First-principles data

Task: estimate the DFT (r2SCAN) result for tetragonal TiTaN [No. 123].
Answer: unscreened Drude plasma frequency ħω_p 4.18 eV, minimum principal-axis bare plasma energy ħω_p,min 3.74 eV, energy of the lowest plasmon mode 13.94 eV, solar absorptance at zero transmittance 44 %, visible light transmittance of a 10 nm film 22 % and spectral width of the hyperbolic regime 0.00 eV

Q: What does DFT (r2SCAN) give for trigonal La6Ag2Au [No. 164]?
A: The unscreened Drude plasma frequency ħω_p is 3.18 eV, the minimum principal-axis bare plasma energy ħω_p,min is 3.02 eV, the energy of the lowest plasmon mode is 10.00 eV, the −Re(ε)/Im(ε) at a wavelength of 633 nm is 0.61, the solar absorptance at zero transmittance is 34 % and the visible light transmittance of a 10 nm film is 27 %.